Task: estimate the PET-MAD-S 1.6 (machine-learned potential) result for InAl3N4 in P3m1.
Answer: frequency of the lowest Γ-point optical mode (negative values denote imaginary frequencies) 99.23 cm⁻¹

Q: What does PBE+D3(BJ) give for arsenic tritelluride (As2Te3) in C2/m (uniaxial [100] strain of +1.6%)?
A: The frequency of the lowest Γ-point optical mode (negative values denote imaginary frequencies) is 46.57 cm⁻¹.

Task: estimate the DFT (PBE) result for InBN2 in R3m (under 2 GPa pressure).
Answer: frequency of the lowest Γ-point optical mode (negative values denote imaginary frequencies) 130.6 cm⁻¹

Q: What does MACE-MPA-0+D3(BJ) (machine-learned potential) give for CaSc2TiO6 in Imm2?
A: The frequency of the lowest Γ-point optical mode (negative values denote imaginary frequencies) is 79.97 cm⁻¹.

Task: estimate the PBE+D3(BJ) result for CdI2-type hafnium diselenide (+2.4% shear deformation between [11-20] and [0001]).
Answer: frequency of the lowest Γ-point optical mode (negative values denote imaginary frequencies) 97.80 cm⁻¹

Task: estimate the PET-OMAD-S (machine-learned potential) result for In2PAs in P-4m2.
Answer: frequency of the lowest Γ-point optical mode (negative values denote imaginary frequencies) 58.38 cm⁻¹

Task: estimate the SevenNet-l3i5 (machine-learned potential) result for ScTiO3 in R-3c.
Answer: frequency of the lowest Γ-point optical mode (negative values denote imaginary frequencies) -228.4 cm⁻¹

Q: What does SevenNet-0 (machine-learned potential) give for NaY3S3TeSe in P-6?
A: The frequency of the lowest Γ-point optical mode (negative values denote imaginary frequencies) is 38.46 cm⁻¹.

Q: What does PET-OMat-S (machine-learned potential) give for GeSiO4 in Cmmm (uniaxial [001] strain of -2%)?
A: The frequency of the lowest Γ-point optical mode (negative values denote imaginary frequencies) is 149.3 cm⁻¹.

Task: estimate the PET-OMat-S (machine-learned potential) result for Zr2NbHfSi4 in Pm.
Answer: frequency of the lowest Γ-point optical mode (negative values denote imaginary frequencies) 126.8 cm⁻¹

Task: estimate the DFT-LDA result for ruthenium aluminide (RuAl) in P213 (fixed RuSi cell).
Answer: frequency of the lowest Γ-point optical mode (negative values denote imaginary frequencies) 127.2 cm⁻¹

Task: estimate the MACE-MPA-0 (machine-learned potential) result for RbCaBr2I in Pmma (on the lattice of CsCaBr2I).
Answer: frequency of the lowest Γ-point optical mode (negative values denote imaginary frequencies) -29.77 cm⁻¹